Formula & Space group & System & Theory & Remark & Result & lab value \\
\hline
ZnBi2MnO6 & R3 & neutral Bi vacancy (site 2 of 2), 30-atom cell & HSE06 hybrid DFT & - & mean outward NN displacement Δr around the defect 0.109 angstrom; displacement d$_{max}$ of the most displaced host atom 0.450 angstrom & - \\
Ti$_{3}$Nb$_{2}$Al$_{2}$C$_{3}$ & R$\bar{3}$m, No. 166 & neutral missing titanium atom (VTi) (6-fold site), 40 atoms/cell & r2SCAN+SOC & - & DOS within ~0.4 eV of E$_{F}$ 0.315 states/eV per atom & - \\
Hf$_{3}$VZn$_{8}$ & Cm, No. 8 & gallium substituting for zinc ($\mathrm{Ga_{Zn}}$) (site 2 of 4), on 1 of 24 sublattice sites & SevenNet-0 (machine-learned potential) & - & substitution energy -0.47 eV & - \\
InGa5Al2N8 & P-4m2 & - & HSE06 hybrid DFT & - & theoretical max. energy gap near E$_{F}$ 3.090 eV; theoretical electronic gap between occupied and empty levels 3.090 eV & - \\
TaFeGe (10$\bar{1}$0) surface & P$\bar{6}$2m, No. 189 & 10.7 Å thin film & PBEsol+DMFT & - & largest screened d-shell local moment in the paramagnetic phase 2.042 Bohr magnetons; largest equal-time local magnetic moment of any d shell 2.424 Bohr magnetons & - \\
hexagonal Ni$_{3}$N & - & platinum substituting for nickel (PtNi), on 1 of 18 sublattice sites & r2SCAN+rVV10 & doubtful: it includes the strain energy of another functional's geometry & substitution energy 0.95 eV & - \\
Lu$_{3}$In$_{5}$ & Cmmm, No. 65 & - & PET-OMAD-S (machine-learned potential) & - & volume per atom 23.8 A^3/atom & - \\
sphalerite ZnTe & - & gallium substituting for zinc (GaZn), dopant: Ga, 12.5% & DFT (PBEsol) & - & theoretical max. energy gap near E$_{F}$ 0.421 eV; theoretical electronic gap between occupied and empty levels 0.000 eV & undoped ZnTe (sphalerite, F-43m): band gap = 2.2 eV \\
Ti2Ta4Nb & P-1 & neutral Ta-on-Nb antisite, 35-atom cell & DFT (PBEsol) & - & DOS within ~0.4 eV of E$_{F}$ 1.442 states/eV per atom & - \\
Ta$_{2}$W$_{3}$Mo$_{2}$ & - & (10$\bar{1}$1) thin film, about 11 Å thick, orientation given in the ordered crystal's axes, with aluminum in place of the outermost tantalum & r2SCAN meta-GGA & - & E$_{vac}$ − E$_{F}$ 4.37 eV & - \\
Pt$_{2}$GeSi$_{2}$ & P2$_{1}$/m, No. 11 & - & r2SCAN meta-GGA & - & DOS within ~0.2 eV of E$_{F}$ 0.299 states/eV per atom & - \\
HfGa2-type TiAl$_{2}$ & - & cobalt substituting for aluminum (CoAl) (next to 8 Al and 4 Ti), on 1 of 16 sublattice sites & HSE06 hybrid DFT & - & DOS within ~0.4 eV of E$_{F}$ 0.342 states/eV per atom & - \\
Pt$_{5}$Cu$_{4}$ (110) surface & I4/mmm, No. 139 & 11.4 Å thin film & r2SCAN meta-GGA & - & surface formation energy 1.89 J/m2 & - \\
Ti$_{6}$Ge$_{2}$Si & P31m, No. 157 & antimony substituting for silicon (SbSi), on 1 of 6 sublattice sites & r2SCAN+SOC & - & DOS within ~0.4 eV of E$_{F}$ 0.633 states/eV per atom & - \\
Ti3CN2 & P4/nmm & - & MS-B86bl & - & DOS within ~0.4 eV of E$_{F}$ 0.323 states/eV per atom & - \\
Sc4ZnC2Bi & P-6m2 & W substituting for Sc (site 2 of 2), 1 in 16 & r2SCAN meta-GGA & - & substitution energy 0.57 eV & - \\
GaAlSeS & P$\bar{3}$m1, No. 164 & neutral missing gallium atom (VGa), 32 atoms/cell & rVV10 & doubtful & net μ$_{spin}$ per cell 0.337 Bohr magnetons; maximum site-projected spin moment 0.031 Bohr magnetons & - \\
Mg$_{3}$Zr$_{2}$ (10$\bar{1}$1) surface & R$\bar{3}$m, No. 166 & 11.0 Å thin film & r2SCAN+SOC & - & E$_{vac}$ − E$_{F}$ 3.72 eV & - \\
TiVRhGa & F-43m & (110) surface, 10.8 Å film & DFT (PBEsol) & - & DOS within ~0.2 eV of E$_{F}$ 0.681 states/eV per atom; spin polarisation near the Fermi level 19.88 %; maximum site-projected spin moment 2.084 Bohr magnetons & - \\
K$_{2}$AuAgO$_{4}$ (010) surface & Amm2, No. 38 & 10.7 Å thin film & HSE06 hybrid DFT & - & theoretical lowest direct bandgap 2.244 eV & - \\
AgIn$_{5}$ (110) surface & P4/mmm, No. 123 & 4.6 Å thin film & DFT (PBEsol) & - & surface formation energy 0.61 J/m2 & - \\
K2PbSeTe & P21/m & - & DFT-LDA & - & hole effective mass m$_{h}$* harmonically averaged over directions 0.647 m_0 & - \\
SrScSn & P4/nmm & - & r2SCAN meta-GGA & - & lattice constant a 4.789 angstrom; c lattice constant 8.265 angstrom; density ρ 4.402 g/cm³; average nearest-neighbor distance 3.193 angstrom; min. internuclear distance 3.021 angstrom & - \\
Zr$_{4}$WZn$_{3}$ (110) surface & P4/mmm, No. 123 & 4.7 Å thin film & HSE06 hybrid DFT & - & E$_{vac}$ − E$_{F}$ 3.94 eV & - \\